Calculated properties

monoclinic P21/c Hf₀.₅Zr₀.₅O₂ with 6.25% cation-site Cr doping and 1.56% of O sites vacant for charge compensation, σ = 0, single SQS configuration, Hf₁₅Zr₁₅Cr₂O₆₃
functional: HSE06 on r2SCAN+rVV10 geometries
remark: not checked against measurements
theoretical band gap Eg (counting any defect levels): 4.06 eV

tetragonal (P42/nmc) HfO2 with Al on 6.25% of the cation sites, compensating vacancies on 1.56% of the O sites and uncompensated vacancies on 1.56% of the O sites, stress-free, one quasi-random Hf30Al2O62 cell
functional: HSE06
remark: not checked against measurements; the tetragonal cell is distorted, and is tetragonal only on average
theoretical band gap Eg (counting any defect levels): 2.62 eV

polar orthorhombic (Pca21) Hf₀.₅Zr₀.₅O₂ with Al on 6.25% of the cation sites and compensating vacancies on 1.56% of the O sites, σ = 0, single SQS configuration, Hf₁₅Zr₁₅Al₂O₆₃
functional: r2SCAN
remark: not checked against measurements
theoretical band gap Eg (counting any defect levels): 4.07 eV

180° domain boundary on (213̄0) in wurtzite SiC, IDB* model, kink interval 2½ cells, step mechanism: kink motion, biaxial strain (in the plane perpendicular to the polarization axis): +2%
functional: r2SCAN+rVV10
remark: not checked against measurements; small changes of the gap are unreliable
theoretical band gap Eg (of a single domain, on the supercell's k-mesh): 2.79 eV
theoretical band gap Eg (with the walls, on the supercell's k-mesh): 2.75 eV
upward shift of the valence band top from its single-domain position: 0.11 eV
conduction band offset relative to a single domain: 0.06 eV

polar orthorhombic ZrO₂ whose cation sites are 6.25% Al and 3.12% Ce, with 1.56% of the O sites vacant to compensate, zero stress, single Zr₂₉Al₂CeO₆₃ SQS, lowest-energy unconstrained switching path found, 32 f.u. reversed
functional: HSE06 on r2SCAN+rVV10 geometries
theoretical band gap Eg (at the transition state): 3.78 eV

Be-Ge co-doped wurtzite GaN with 8.33% Be and 8.33% Ge on the cation sites, σ = 0, single SQS configuration, Ga₄₀Be₄Ge₄N₄₈
functional: r2SCAN
remark: the same calculation in HSE06 missed its lab check
theoretical band gap Eg (counting any defect levels): 2.16 eV

perovskite SrTiO₃ with 1 substitutional Mg_Ti and 1 V_O in 8 formula units, lowest in energy of the arrangements tried, cell shape and volume relaxed, space group P1
functional: DD-PBE0 on r2SCAN+rVV10 geometries
remark: not checked against measurements; its symmetry isn't settled
theoretical band gap Eg: 3.33 eV

tetragonal (P42/nmc) HfO₂:Y with Y at a cation-site fraction of 12.5% and compensating V_O at an O-site fraction of 3.12%, epitaxially strained to the (001) plane of the polar phase at 0% biaxial strain, in its own lowest-energy orientation, single Hf₂₈Y₄O₆₂ SQS
functional: LDA
remark: not checked against measurements; the tetragonal cell is distorted, and is tetragonal only on average
theoretical band gap Eg (counting any defect levels): 4.15 eV

antipolar orthorhombic (Pbca) HfO2 with Ce on 6.25% of the cation sites, with the dopants filling adjacent cation planes in turn, normal to the polar phase's b axis, stress-free, Hf30Ce2O64 cell
functional: HSE06 on r2SCAN+rVV10 geometries
remark: not checked against measurements
theoretical band gap Eg (counting any defect levels): 4.14 eV

perovskite SrZrO3, (110) film at +2% biaxial strain, space group Pnma
functional: PBEsol
remark: not checked against measurements
theoretical band gap Eg: 3.61 eV

w-GaN:B with B at 12.5% of cation sites, zero external stress, single Ga₄₂B₆N₄₈ SQS cell, concerted ferroelectric switching via layered hexagonal geometry
functional: HSE06 on r2SCAN+rVV10 geometries
theoretical band gap Eg (at the transition state): 3.19 eV

polar orthorhombic (Pca21) Hf₀.₅Zr₀.₅O₂ with Ga on 6.25% of the cation sites and compensating vacancies on 1.56% of the O sites, (111) film, -1% epitaxial strain, one Hf₁₅Zr₁₅Ga₂O₆₃ SQS supercell
functional: HSE06 on r2SCAN+rVV10 geometries
remark: not checked against measurements
theoretical band gap Eg (counting any defect levels): 5.21 eV

centrosymmetric orthorhombic (Pbcn) HfO₂ with Ti dopants on 6.25% of the metal sites, epitaxially strained to the (111) plane of the polar phase at +3% biaxial strain, in its own lowest-energy orientation, single Hf₃₀Ti₂O₆₄ SQS
functional: PBEsol
remark: not checked against measurements
theoretical band gap Eg (counting any defect levels): 3.49 eV

Ce-substituted Hf₀.₅Zr₀.₅O₂ (monoclinic, P21/c) with a Ce cation fraction of 6.25%, σ = 0, single SQS configuration, Hf₁₅Zr₁₅Ce₂O₆₄
functional: r2SCAN
remark: not checked against measurements
theoretical band gap Eg (counting any defect levels): 2.41 eV

zinc blende AlN with Be on 4.17% of the cation sites and Hf on 4.17% of the cation sites, stress-free, one quasi-random Al44Be2Hf2N48 cell
functional: LDA
remark: the same calculation in HSE06 missed its lab check
theoretical band gap Eg (counting any defect levels): 2.61 eV

rutile-type TiO₂ with 1 substitutional Mg on the Ti sublattice and 1 vacancy on the O sublattice per 8-formula-unit cell, coherent epitaxial (110) film on SnO₂, most stable of the arrangements tested, P1 structure
functional: PBEsol
remark: not checked against measurements; for one orientation of the dopants
theoretical band gap Eg: 2.45 eV

superlattice of alternating rutile TiO₂ and SnO₂ layers in the (001) orientation, 3 and 3 cation planes in turn, stress-free, space group Amm2
functional: HSE06 on r2SCAN+rVV10 geometries
remark: not checked against measurements
theoretical band gap Eg: 3.64 eV

calcium-doped ZnO, rocksalt phase, doping level 25% of cation sites, σ = 0, single SQS configuration, Zn₃₆Ca₁₂O₄₈
functional: PBEsol
remark: the same calculation in HSE06 missed its lab check
theoretical band gap Eg (counting any defect levels): 1.62 eV

ZrO₂ (monoclinic, P21/c), film constrained in plane to the (101) net of the polar phase, biaxially strained by +2%, in its own energetically favored orientation
functional: HSE06 on r2SCAN+rVV10 geometries
remark: not checked against measurements
theoretical band gap Eg: 5.61 eV

Ca-doped orthorhombic Pbcn HfO₂ with 3.12% of cation sites doped and charge-compensating O vacancies on 1.56% of O sites, epitaxially strained to the (001) plane of the polar phase at -2% biaxial strain, in its own lowest-energy orientation, single Hf₃₁CaO₆₃ SQS
functional: r2SCAN
remark: not checked against measurements
theoretical band gap Eg (counting any defect levels): 4.18 eV

w-Al₀.₇₅Sc₀.₂₅N:La with La at 12.5% of cation sites, σ = 0, single SQS configuration, Al₃₀Sc₁₂La₆N₄₈
functional: HSE06 on r2SCAN+rVV10 geometries
remark: this method missed its lab check
theoretical band gap Eg (counting any defect levels): 3.53 eV

3-layer GaS with AbbA BccB CaaC stacking, atomic planes listed from the bottom, A/B/C for anions and a/b/c for cations
functional: HSE06 on r2SCAN+rVV10 geometries
remark: not checked against measurements
theoretical band gap Eg: 2.66 eV

perovskite SrHfO₃ with 2 substitutional Sc_Hf and 1 V_O in 8 formula units, most stable configuration found, stress-free, Pm symmetry
functional: DD-PBE0 on r2SCAN+rVV10 geometries
remark: not checked against measurements
theoretical band gap Eg: 5.09 eV

polar orthorhombic ZrO₂ (space group 29) with a cation-site Si fraction of 6.25%, epitaxially strained to the (111) plane of the polar phase at -2% biaxial strain, in its own lowest-energy orientation, single Zr₃₀Si₂O₆₄ SQS
functional: HSE06 on r2SCAN+rVV10 geometries
remark: not checked against measurements; the best-oriented polar phase is strongly distorted
theoretical band gap Eg (counting any defect levels): 5.51 eV